Calculated properties

At the PBEsol level, polar Pca2₁ ZrO2 containing Al on 6.25% of cation sites together with compensating O-site vacancies on 1.56% of O sites ((001) film at -3% biaxial strain, one quasi-random Zr30Al2O63 cell) (remark: not checked against measurements) shows a lattice constant a of 5.083 Å, a lattice constant b of 4.882 Å and a lattice constant c of 5.158 Å.
At the LAK ΔSCF on r²SCAN geometries level, a Zn atom (neighbours O at 1.94, 1.99 and 2.14 Å; H at 1.58 Å; nearest metal Zn at 2.77 Å; 1.58 Å from the defect) at an O vacancy holding one H (charge -1; as H on metal; the missing O was bonded to 2 In and 2 Zn; nearest metals Zn at 1.8 Å, In at 2.0 Å, Zn at 2.3 Å, In at 2.7 Å and In at 3.7 Å) in amorphous multicomponent oxide with In, Ga and Zn cations in a mole ratio of 5:1:6 (remark: not checked against measurements; a learned potential made the glass; it may ionize in a larger cell; metals trap two of the electrons, and in HSE06 such forms are almost never as stable as charge +1; without the cell's charged background, about 0.2 eV higher per unit of positive charge) shows a core-level Zn 2p binding-energy shift (relative to its element's mean in the defect-free film) of 0.06 eV.
At the transition-state theory on RPBE//r²SCAN+rVV10 level, the reaction PH3(g) → PH2* + H* (dissociative adsorption) at the two atoms of the upper terrace's last dimer (bare Si and bare Si) on otherwise H-covered Si(001)-2×1 with rebonded SB steps (4.73 nm² cell) (remark: r2SCAN+rVV10 missed its lab check on barriers) shows a log10 of the rate of crossing the barrier in s⁻¹ (from the gas at 1 Torr, per free site, 400 °C) of 1.9, a log10 of the rate of crossing the barrier in s⁻¹ (from the gas at 1 Torr, per free site, 600 °C) of 2.0, a log10 of the rate of crossing the barrier in s⁻¹ (from the gas at 1 Torr, per free site, 800 °C) of 2.1, a log10 of the rate of crossing the barrier in s⁻¹ (from the gas at 1 Torr, per free site, 1000 °C) of 2.3, a log10 of the rate constant of crossing the barrier in s⁻¹ (from the adsorbed state, 400 °C) of 9.2 and a log10 of the rate constant of crossing the barrier in s⁻¹ (from the adsorbed state, 600 °C) of 10.0.
According to PBE0-D4//rev-vdW-DF2, the sublimation 1/2 Al2(C6H12NO)2(Me)4(s) → AlC8H18NO(g) (C6H12NO has SMILES CC([O-])=NC(C)(C)C) (molecular crystal, space group C2) (remark: the same calculation in rev-vdW-DF2 missed its lab check on differences between like compounds) has a static sublimation energy (no vibrations) of 92.7 kJ/mol and a sublimation enthalpy at 298 K of 87.7 kJ/mol.
At the r²SCAN+rVV10 level, rutile TiO2 ((111) film strained 25% of the way to the lattice of MoO2, space group C2/c, the ideal rutile cell's axes a ≤ b) (remark: this method missed its lab check; r2SCAN+rVV10 missed a lab check of how strain shifts anatase's soft mode; undoped rutile TiO2 comes out much too soft) shows a soft-mode frequency along a of 95 cm-1, a soft-mode frequency along b of 95 cm-1, a soft-mode frequency along c of 83 cm-1, a soft-mode share of the ionic permittivity along a of 0.25, a soft-mode share of the ionic permittivity along b of 0.25 and a soft-mode share of the ionic permittivity along c of 0.33.
At the RPBE on rescaled PBEsol geometries level, the (354) face of iridium (Ir) [Fm-3m, No. 225] (unreconstructed, vicinal to (111)) (remark: not checked against measurements) shows a surface energy of 2.37 J/m².
At the detailed balance with unit sticking on r²SCAN+rVV10//rev-vdW-DF2 level, single-atom I adsorbate on the Co(0001) facet (remark: the same calculation in rev-vdW-DF2 missed its lab check on binding energies) shows a log10 of the desorption rate constant in s⁻¹ (200 °C) of -22.1, a log10 of the desorption rate constant in s⁻¹ (300 °C) of -15.8 and a log10 of the desorption rate constant in s⁻¹ (400 °C) of -11.4.
According to r2SCAN, an O atom (bonded to 3 In and 1 Zn; 3.20 Å from the defect) at interstitial H (charge +1; as a hydroxyl; nearest metals Zn at 2.3 Å, Zn at 2.3 Å, Zn at 2.5 Å, Zn at 2.5 Å and In at 2.6 Å) in amorphous InZnO_x (In/Zn = 1/3) (remark: not checked against measurements; a learned potential made the glass; without the cell's charged background, about 0.2 eV higher per unit of positive charge; with the core hole its sign may differ) has an initial-state O 1s binding-energy shift (relative to its element's mean in the defect-free film) of 0.10 eV and an initial-state O 1s binding-energy shift (relative to the same atom without the defect) of 0.05 eV.